DFT results

Q: What does DD-r2SCANH with spin-orbit coupling give for wurtzite-derived Mg2SbN3 [Cmc2_1]?
A: The excess of the least direct gap over the band gap by DD-r2SCANH is 0.00 eV.

Task: estimate the DD-r2SCANH with spin-orbit coupling result for KMgBi [P4/nmm].
Answer: excess of the least direct gap over the band gap by DD-r2SCANH 0.00 eV

Task: estimate the DD-r2SCANH with spin-orbit coupling result for orthorhombic Si2Se [Imma].
Answer: excess of the least direct gap over the band gap by DD-r2SCANH 0.00 eV

Task: estimate the DD-r2SCANH with spin-orbit coupling result for monoclinic AgMgGaSe3 [Cm].
Answer: excess of the least direct gap over the band gap by DD-r2SCANH 0.05 eV

Task: estimate the DD-r2SCANH result for CsDyO2 [P63/mmc] (remark: 4f levels left out).
Answer: excess of the least direct gap over the band gap by DD-r2SCANH 0.26 eV

Task: estimate the DD-r2SCANH with spin-orbit coupling result for Na3InF6 [P21/c].
Answer: excess of the least direct gap over the band gap by DD-r2SCANH 0.00 eV

Q: What does DD-r2SCANH with spin-orbit coupling give for tetragonal Sr2GaTaO6 [I4/m]?
A: The excess of the least direct gap over the band gap by DD-r2SCANH is 0.00 eV.

Q: What does DD-r2SCANH with spin-orbit coupling give for rhombohedral InGeSe [R-3m]?
A: The excess of the least direct gap over the band gap by DD-r2SCANH is 0.00 eV.

Task: estimate the DD-r2SCANH with spin-orbit coupling result for GaSiO3 [P-31m].
Answer: excess of the least direct gap over the band gap by DD-r2SCANH 0.00 eV

Task: estimate the DD-r2SCANH with spin-orbit coupling result for BiGaS3 [P21/m].
Answer: excess of the least direct gap over the band gap by DD-r2SCANH 0.35 eV

Q: What does DD-r2SCANH with spin-orbit coupling give for orthorhombic Sr2PbO4 [Pbam]?
A: The excess of the least direct gap over the band gap by DD-r2SCANH is 0.23 eV.

Q: What does DD-r2SCANH with spin-orbit coupling give for ZnWO4 [P2/c]?
A: The excess of the least direct gap over the band gap by DD-r2SCANH is 0.04 eV.

Q: What does DD-r2SCANH with spin-orbit coupling give for monoclinic ZnC5PO3NH6Cl2 [P2_1/c]?
A: The excess of the least direct gap over the band gap by DD-r2SCANH is 0.04 eV.

Q: What does DD-r2SCANH with spin-orbit coupling give for monoclinic Cu2MgSiSe2S2 [C2]?
A: The excess of the least direct gap over the band gap by DD-r2SCANH is 0.00 eV.

Task: estimate the DD-r2SCANH with spin-orbit coupling result for AgCd2AlTe4 [I-42m].
Answer: excess of the least direct gap over the band gap by DD-r2SCANH 0.00 eV

Task: estimate the DD-r2SCANH with spin-orbit coupling result for orthorhombic LaRhO3.
Answer: excess of the least direct gap over the band gap by DD-r2SCANH 0.00 eV